Computed values

When CoAgAl2 [#123] (-2% biaxial strain in the (001) plane) is calculated with PET-OMat-S (machine-learned potential) (remark: without LO-TO splitting), the top optical phonon is 308 cm⁻¹.

When PbCl2-type tin(II) chloride (+4.5% biaxial strain in the (100) plane) is calculated with GLLB-SC, the hole mass (harmonic mean over directions) is 1.160 m_e.